First-principles data

With rev-vdW-DF2, we obtain for Ru(CH3C(O)CC(CH3)O)(acac) adsorbed on Al-terminated RuAl(100) (acac: acetylacetonate) a shortest Ru–Al bond length between adsorbate and surface of 2.36 Å, a shortest bond from adsorbate Ru to surface Ru of 3.08 Å, a shortest O–Al bond length between adsorbate and surface of 1.78 Å, a shortest C–Al bond length between adsorbate and surface of 2.02 Å, a maximum C-C bond length within the adsorbate of 1.52 Å and a longest C–O bond in the adsorbed species of 1.39 Å.